Calculated properties

Task: estimate the PBEsol result for monoclinic NaN3.
Answer: energy relative to the R-3m structure -0.02 meV/atom